Computed values

r2SCAN+rVV10 predicts that SrPdSb3 (#57) has a g(E_F) of 0.44 per eV per atom.